Crystal  Space group  Case  Method  Result  experiment
rhombohedral B2AsSb  R3m  at 2 GPa  PBE  electron effective mass 0.30 m_e  -
cubic Ti  Fm-3m  -  PBEsol  electron-phonon coupling constant λ 1.187; electrons' mean free path at 300 K 1.627 nm  Ti (P63/mmc): electron–phonon coupling constant 0.38 (empirical, from tunnelling, Tc and specific heat)